## Ti$_5$Ni$_3$Pd$_3$Al [#44]
PET-OMat-S (machine-learned potential) results
cell volume per atom: 14.4 Å³ per atom

## Pb2SiGe2 [Cm]
r2SCAN results
cell volume per atom: 28.7 Å³ per atom

## Ag8Ni [I4/mmm]
r2SCAN results
cell volume per atom: 16.5 Å³ per atom

## LaBiO$_4$ [#15], ε_[010] = -1%, uniaxial
HSE06 results
cell volume per atom: 14.6 Å³ per atom